DFT results

gaseous CFCl2, name: dichlorofluoromethyl radical by ωB97X-D3(BJ) → Hirshfeld charge on the C atom 0.05 e, Hirshfeld charge on the F atom -0.06 e, Hirshfeld charge on each Cl atom 0.01 e, Hirshfeld spin population on the C atom 0.62, Hirshfeld spin population on the F atom 0.10, Hirshfeld spin population on each Cl atom 0.14
polar orthorhombic HfO2 (space group Pca2_1) with 12.5% of the cations replaced by Al and 12.5% by Ta, stress-free, one quasi-random Hf24Al4Ta4O64 cell, lowest unconstrained path found for polarization reversal in 32 formula units by PBEsol (remark: not checked against measurements; the path passes a structure below both polar states) → switching barrier 18.2 meV per formula unit
reaction of surface-bound Mo(NH2)I2 with one hydrogen adatom that leaves Mo(NH2)I and HI adsorbed on the Mo/N-terminated (001) face of beta-phase Mo2N by rev-vdW-DF2 (remark: this method puts whole depositions too far uphill; the program warned about an electronic state) → reaction energy (each species adsorbed separately) 1.87 eV
Mo(110) with half a monolayer of O adsorbed at three-fold hollows in a (2×1) pattern, N atom (bonded to 2 N, and to 2 Mo of the surface) of intact adsorbed benzotriazole, coverage 0.89 per nm² by r2SCAN ΔSCF on r2SCAN+rVV10 geometries (remark: its lab check passed, but had no case like this) → core-level N 1s binding energy (from the Fermi level, calibrated to one measured line) 400.02 eV
Ga3Ni2 in P-3m1 by r2SCAN + Boltzmann transport (remark: this method missed its lab check) → electron mean free path at 295 K, as ρλ over the phonon-limited resistivity (along a) 19.1 nm, electron mean free path at 295 K, as ρλ over the phonon-limited resistivity (along c) 20.7 nm, current-weighted electron mean free path at 295 K (along a) 20.3 nm, current-weighted electron mean free path at 295 K (along c) 22.3 nm
AlIr in Pm-3m, N diffusing interstitially by PBEsol on rescaled r2SCAN geometries (remark: not checked against measurements; the real crystal is probably full of vacancies, unlike this ideal one) → migration barrier for diffusion in three dimensions (without zero-point energy) 0.57 eV, migration barrier for diffusion in three dimensions (with zero-point energy from r2SCAN) 0.56 eV
(0001) surface of β-Si3N4 terminated by NH2 (6.0 nm⁻²) and NH (6.0 nm⁻²), etch step (*N)2(*NH)Si(OCH3) + HF(g) + H2O(g) → (*N)2SiF(OCH3)···*NH2 + H2O(g) (HF adding across the Si-N back bond (to *NH), with H2O as the proton's relay), 1.50 nm² cell by r2SCAN+rVV10 (remark: this method missed its lab check on barriers) → activation barrier (from the adsorbed state) 1.12 eV, transition-state energy (relative to the separated reactants) -0.22 eV, reverse barrier (from an intermediate) 0.39 eV, overall barrier (largest rise from any state to a later one, desorption included) 1.54 eV
non-crystalline InGaZnO4 formed by cooling at 270 kelvin per picosecond, Zn atom (bonded to 5 O; 1.57 Å from the defect) at an O vacancy (charge +2; the missing O was bonded to 2 In and 2 Zn; nearest metals Zn at 1.6 Å, Zn at 1.9 Å, In at 2.5 Å, In at 2.6 Å and Ga at 3.0 Å) by LAK on r2SCAN geometries (remark: such values missed their lab check; a learned potential made the glass; includes a lasting rearrangement of the glass) → quadrupole coupling C_Q of ⁶⁷Zn 24.6 MHz